Calculated properties

rhombohedral HfNb3Se6 (R-3, rhombohedral) by HSE => calculated bandgap energy 1.07 eV
Ba6S5Te (C2/m), +2.25% shear strain between [001] and [010] by TASK => calculated bandgap energy 3.43 eV